Computed values

| Compound | Symmetry | Method | Result |
|---|---|---|---|
| Rb3ScTh2Te6 | C2/m | r2SCAN+rVV10 | Sc 3d partial density of states at the Fermi level per eV per Sc atom 1.64; Th 6d partial density of states at the Fermi level per eV per Th atom 1.56; Th 5f partial density of states at the Fermi level per eV per Th atom 0.41; Te 5s partial density of states at the Fermi level per eV per Te atom 0.005; Te 5p partial density of states at the Fermi level per eV per Te atom 0.089 |
| Ca2Pt2In3Ge | Cm | r²SCAN | bulk elastic modulus 78 GPa |
| VCo2Ni5 | Fmm2 | r²SCAN | minimum Ni–Ni interatomic distance 2.43 Å; minimum Co–Co interatomic distance 2.45 Å; shortest V–Ni bond length 2.45 Å |
| Sc3Mg3PtSi2 | P-62m | r²SCAN | mean interband ε″ (800–2500 nm) 28 |
| ordered SnSe0.5S1.5 | Pmn2_1 | r2SCAN+rVV10 | average Bader volume per Sn atom 14.9 Å^3; average Bader volume per Se atom 30.2 Å^3; average Bader volume per S atom 28.0 Å^3 |
| YAu4In | Cmmm | r²SCAN | average Bader volume per Y atom 13.8 Å^3; average Bader volume per Au atom 22.0 Å^3; average Bader volume per In atom 16.9 Å^3 |
| Rb4CuZn3F12 | I4/mmm | r2SCAN+U | magnetization M 0.1 μ_B/atom |
| Cs2TlVF6 | R-3m | r2SCAN+U shifted to the HSE06 gap | optical absorption edge at 10 μm⁻¹ (direct transitions only) 7.36 eV; α_direct at λ = 589 nm 0.00 per μm; limiting efficiency of a 0.5-micrometre-thick solar cell based on the direct absorption spectrum 0.1 % |
| Ca6Mg2Rh | Fm-3m | r²SCAN | average Bader volume per Ca atom 21.1 Å^3; average Bader volume per Mg atom 63.8 Å^3; average Bader volume per Rh atom 47.6 Å^3 |
| niobyl phosphate | Cc | r2SCAN shifted to the HSE06 gap | n(0) 1.90; ε∞ 3.60; real part of the complex refractive index at 589 nm 1.94; static electronic birefringence 0.159; birefringence value (Δn) at λ = 589 nm 0.173; Abbe value 29 |
| La2FeInO6 | P2_1/c | r2SCAN+U | lanthanum electric field gradient (Vzz) -12.5 ×10²¹ V/m²; EFG asymmetry (La) 0.07; La quadrupolar coupling magnitude 62.2 MHz; frequency of the uppermost La NQR line 13.3 MHz; iron electric field gradient (Vzz) -0.92 ×10²¹ V/m²; EFG asymmetry (Fe) 0.68 |
| Cd2ZnTe2Se | Cmc2_1 | r2SCAN+rVV10 | electron effective mass for density of states calculations 0.10 m₀; effective density of states for electrons at room temperature 8.5e+17 per cm³; splitting between the lowest and second-lowest conduction bands 0.61 eV; effective mass (holes) 0.67 m₀; density-of-states mass md* for holes 0.82 m₀; effective valence band density of states (300 K) 1.9e+19 per cm³ |
| CsCuHfS3 | Cmcm | r²SCAN | 5p orbital population per Cs atom (occupied states) 6.0; band center ε_5p − E_VBM of occupied Cs states -8.90 eV; 3d orbital population per Cu atom (occupied states) 9.7; band center ε_3d − E_VBM of occupied Cu states -2.36 eV; 5d orbital population per Hf atom (occupied states) 2.7; 3p orbital population per S atom (occupied states) 4.9 |
| Mg5In | Cmmm | r²SCAN | bare intraband plasma frequency ħω_p 7.57 eV; lowest principal unscreened plasma frequency 7.51 eV; lowest bulk plasmon energy 11.22 eV; negative of the ratio of the real to the imaginary part of the permittivity at 633 nm 2.3; solar absorptance of an opaque sample 13 %; daylight transmittance of a 10 nm film 20 % |
| FrReF6 | R-3m | HSE06 | calculated direct gap Eg^dir 1.89 eV |
| AuIn5Se8 | F-43m | r2SCAN+rVV10 | E_form -0.6 eV/atom |
| MnTa2(P2O7)3 | P21/c | r2SCAN+U | shortest P–O bond length 1.47 Å; shortest Ta–O bond length 1.95 Å; shortest Mn–O bond length 2.12 Å |
| DyGa3 | Pm-3m | r²SCAN | 5d orbital population per Dy atom (occupied states) 2.6; Dy 5d-band center vs. EF (occupied states) -2.73 eV; 4s orbital population per Ga atom (occupied states) 1.1; Ga 4s-band center vs. EF (occupied states) -6.08 eV; 4p orbital population per Ga atom (occupied states) 1.9; Ga 4p-band center vs. EF (occupied states) -3.25 eV |
| CaLaNi2Pt6B2 | Cmmm | r²SCAN | size of the spin moment per nickel atom with spin-orbit interaction included 0.64 μ_B |
| YbGa2Al2 | I4/mmm | r²SCAN | mean interband ε″ (800–2500 nm) 38 |
| Ta3RhPt2 | P4/mmm | r²SCAN | real part of the dielectric function at 633 nm -2.3; imaginary relative permittivity (2nk) at 633 nm 32 |
| La2MgGa3Al4 | P-4m2 | r²SCAN | absorptive part of the interband relative permittivity at 3 eV 21; absorptive part of the interband relative permittivity at 5 eV 6.7 |
| CoRh5Pt6 | Immm | r²SCAN | DOS at EF with SOC 1.27 per eV per atom; cohesive energy including spin-orbit coupling 5.20 eV/atom |
| La4Rh | I41/amd | r²SCAN | resistivity × MFP, worst axis 28.3 ×10⁻¹⁶ Ω m²; transport spin polarisation 14 % |